- Ge3Si [P3m1], neutral Si vacancy, 36-atom cell, Ge-rich: MACE-MPA-0 (machine-learned potential) defect formation energy 2.07 eV
- CaCN₂ (calcium cyanamide) [R3̄m], (112̄0) surface plane, 9.3 Å film: HSE06@PBE electron affinity 1.30 eV
- delta-MoN [P63mc], neutral N interstitial, 32-atom cell: PBE largest shift of a host atom 0.350 Å
- Co1 Mo1 Si1 [F4̄3m]: PBEsol density of states within about 0.2 eV of the Fermi level 1.330 states/eV per atom, mean Fermi velocity 1.807 10⁵ m/s, spin polarisation near the Fermi level 43.44 %, largest spin moment on one atom 0.399 μB
- Al2 Ga2 In1 P5 [Imm2]: PBE volume 21.9 Å³/atom
- AgHF₂ (silver hydrogen fluoride) [R3̄m], (112̄0) surface plane, 9.3 Å film: HSE03 electron affinity 3.51 eV
- Mo2 Nb1 W2 [I4mm], Pb substitutional on Mo (next to 4 Nb and 4 W), 10% Pb: LDA density of states within about 0.4 eV of the Fermi level 0.569 states/eV per atom
- NiZnAl2 [P21/m], (100) surface, 18.6 Å film: MACE-MPA-0 (machine-learned potential) surface energy 1.12 J/m2
- Ti2CN [Pmmn], (100) surface, 7.5 Å film: optB88-vdW (remark: doubtful: it includes the strain energy of another functional's geometry) surface energy 3.48 J/m2
- α-iron (001) surface, 15.6 Å film: PBE net moment 2.48 μB/atom
- Ir2 Ni1 Pt1 Si4 [Pm]: PBEsol lattice constant a 5.315 Å, lattice constant b 3.497 Å, lattice constant c 5.983 Å, density 11.21 g/cm³, mean distance to the nearest neighbour 2.379 Å, mean distance from Ni to its 10 nearest neighbours 2.597 Å
- K1 Nb1 O6 P1 Sr1 [F4̄3m], neutral Sr-on-K antisite defect, 40-atom cell, from the pure elements: PBEsol defect formation energy -1.39 eV